Computed values

crystal, symmetry, method, result
Pt₃Rh₄, Imm2, r2SCAN, heat of formation -0.02 eV/atom
SnRuLa₄, C2/c, r2SCAN, magnetic moment per atom 0.10 μB/atom
Sn₂Ta, Fddd, r2SCAN, average Bader volume per Ta atom 17.4 Å³; average Bader volume per Sn atom 24.8 Å³
UCaCsCl₆, P3̄1c, r²SCAN+U shifted to the HSE06 gap, n(E ⊥ c) at 589 nm 1.64; refractive index for 589 nm light polarised parallel to the c-axis 1.62